Simulation summary

When a Zn atom (bonded to 4 O; 3.08 Å from the defect) at interstitial H (charge -1; as H on metal; nearest metals In at 1.8 Å, In at 2.0 Å, Zn at 2.9 Å, Zn at 3.1 Å and In at 3.4 Å) in amorphous In-Zn oxide (In:Zn = 2:1) is calculated with HSE06 on r2SCAN geometries (remark: such values missed their lab check; a learned potential made the glass; usually not the lowest form at this charge), the quadrupole coupling C_Q of ⁶⁷Zn is 18.3 MHz.

When a Zn atom (bonded to 4 O; 2.46 Å from the defect) at interstitial H (charge +1; as a hydroxyl; nearest metals Zn at 2.3 Å, Zn at 2.3 Å, Zn at 2.5 Å, Zn at 2.6 Å and Zn at 2.6 Å) in non-crystalline Ga-Zn oxide of metal composition Ga:Zn = 1:5 is calculated with LAK on r2SCAN geometries (remark: such values missed their lab check; a learned potential made the glass; the sign means little, as η is near 1), the quadrupole coupling C_Q of ⁶⁷Zn is -20.8 MHz.

When a Zn atom (bonded to 3 O; to 4 O without the defect; 2.32 Å from the defect) at interstitial H (charge -1; as a hydroxyl; nearest metals Zn at 2.2 Å, Zn at 2.3 Å, Zn at 2.4 Å, Zn at 2.4 Å and Zn at 2.5 Å) in non-crystalline In-Zn oxide of metal composition In:Zn = 1:5 is calculated with LAK on r2SCAN geometries (remark: such values missed their lab check; a learned potential made the glass; metals trap two of the electrons, and in HSE06 such forms are almost never as stable as charge +1; includes a lasting rearrangement of the glass), the quadrupole coupling C_Q of ⁶⁷Zn is -18.9 MHz.

We ran HSE06 on r2SCAN geometries on a Zn atom (bonded to 4 O and 1 H; to 4 O without the defect; 1.72 Å from the defect) at interstitial H (charge -1; as H on metal; nearest metals Zn at 1.7 Å, Zn at 1.7 Å, Zn at 3.1 Å, Zn at 3.1 Å and Zn at 3.3 Å) in amorphous phase of In-Ga-Zn-O with 1:3:6 cation stoichiometry (remark: such values missed their lab check; a learned potential made the glass; usually not the lowest form at this charge) and found that its quadrupole coupling C_Q of ⁶⁷Zn is 12.9 MHz.

When a Zn atom (bonded to 4 O; 3.14 Å from the defect) at an O vacancy holding one H (charge +1; as H on metal; the missing O was bonded to 1 Ga and 3 Zn; nearest metals Zn at 1.8 Å, Zn at 1.9 Å, Zn at 2.8 Å, Ga at 3.0 Å and Zn at 3.2 Å) in non-crystalline Ga-Zn oxide of metal composition Ga:Zn = 1:2 is calculated with DFT-r2SCAN (remark: such values missed their lab check; a learned potential made the glass; includes a lasting rearrangement of the glass), the quadrupole coupling C_Q of ⁶⁷Zn is -36.5 MHz and the field-gradient asymmetry η is 0.72.

When a Zn atom (bonded to 5 O at 1.93 to 2.14 Å) in amorphous phase of In-Ga-Zn-O with 2:1:2 cation stoichiometry (defect-free, melt-quenched sample 5) is calculated with DFT-r2SCAN (remark: such values missed their lab check; a learned potential made the glass), the quadrupole coupling C_Q of ⁶⁷Zn is -11.8 MHz and the field-gradient asymmetry η is 0.80.

We ran HSE06 on r2SCAN geometries on a Zn atom (bonded to 4 O; 2.84 Å from the defect) at interstitial H (charge -1; as a hydroxyl; nearest metals In at 2.5 Å, Zn at 2.5 Å, Zn at 2.6 Å, Zn at 2.6 Å and Zn at 2.7 Å) in amorphous In-Zn oxide (In:Zn = 1:3) (remark: such values missed their lab check; a learned potential made the glass; it may ionize in a larger cell; metals trap two of the electrons, and in HSE06 such forms are almost never as stable as charge +1; includes a lasting rearrangement of the glass) and found that its quadrupole coupling C_Q of ⁶⁷Zn is 18.1 MHz.

When a Zn atom (bonded to 4 O; 3.97 Å from the defect) at an O vacancy (charge +2; the missing O was bonded to 1 Ga and 3 Zn; nearest metals Zn at 2.2 Å, Ga at 2.2 Å, Zn at 2.2 Å, Zn at 2.6 Å and Ga at 3.2 Å) in amorphous In-Ga-Zn oxide (In:Ga:Zn = 2:1:3) is calculated with HSE06 on r2SCAN geometries (remark: such values missed their lab check; a learned potential made the glass; includes a lasting rearrangement of the glass), the quadrupole coupling C_Q of ⁶⁷Zn is 23.7 MHz.

We ran HSE06 on r2SCAN geometries on a Zn atom (bonded to 4 O; 3.40 Å from the defect) at an O vacancy (charge +2; the missing O was bonded to 1 Ga and 2 Zn; nearest metals Zn at 1.9 Å, Ga at 2.4 Å, Zn at 2.4 Å, Ga at 2.7 Å and Zn at 2.8 Å) in non-crystalline Ga-Zn oxide of metal composition Ga:Zn = 1:1 (remark: such values missed their lab check; a learned potential made the glass) and found that its quadrupole coupling C_Q of ⁶⁷Zn is -19.7 MHz.

We ran DFT-r2SCAN on a Zn atom (bonded to 4 O; 3.98 Å from the defect) at an O vacancy with one H 3.5 Å away (charge -1; as H on metal; the missing O was bonded to 2 Ga and 1 Zn; the metals nearest to the vacant site are Ga at 1.3 Å, Ga at 1.8 Å, Zn at 2.1 Å, Ga at 3.2 Å and Ga at 3.5 Å) in non-crystalline Ga-Zn oxide of metal composition Ga:Zn = 2:1 (remark: such values missed their lab check; a learned potential made the glass; metals trap two of the electrons) and found that its quadrupole coupling C_Q of ⁶⁷Zn is 36.7 MHz and its field-gradient asymmetry η is 0.38.

We ran HSE06 on r2SCAN geometries on a Zn atom (bonded to 3 O; to 4 O without the defect; 2.26 Å from the defect) at an O vacancy (charge 0; the missing O was bonded to 1 Ga and 3 Zn; nearest metals Ga at 1.4 Å, Zn at 1.7 Å, Zn at 1.7 Å, Zn at 2.3 Å and Zn at 3.3 Å) in amorphous phase of In-Ga-Zn-O with 1:1:2 cation stoichiometry (remark: such values missed their lab check; a learned potential made the glass) and found that its quadrupole coupling C_Q of ⁶⁷Zn is 44.7 MHz.

When a Zn atom (bonded to 3 O at 1.89 to 1.91 Å) in non-crystalline In-Zn oxide of metal composition In:Zn = 1:2 (defect-free, melt-quenched sample 4) is calculated with HSE06 on r2SCAN geometries (remark: such values missed their lab check; a learned potential made the glass), the quadrupole coupling C_Q of ⁶⁷Zn is 52.9 MHz.

When a Zn atom (bonded to 4 O; to 5 O without the defect; 2.31 Å from the defect) at an O vacancy (charge +2; the missing O was bonded to 2 Ga and 2 Zn; nearest metals Ga at 2.1 Å, Zn at 2.2 Å, Zn at 2.3 Å, Ga at 2.4 Å and In at 3.4 Å) in amorphous InGaZnO4 (cooled at 3 K/ps) is calculated with LAK on r2SCAN geometries (remark: such values missed their lab check; a learned potential made the glass; the sign means little, as η is near 1), the quadrupole coupling C_Q of ⁶⁷Zn is -17.3 MHz.

We ran HSE06 on r2SCAN geometries on a Zn atom (bonded to 4 O at 1.93 to 1.99 Å) in amorphous phase of In-Ga-Zn-O with 5:1:6 cation stoichiometry (defect-free, melt-quenched sample 7) (remark: such values missed their lab check; a learned potential made the glass) and found that its quadrupole coupling C_Q of ⁶⁷Zn is -20.6 MHz.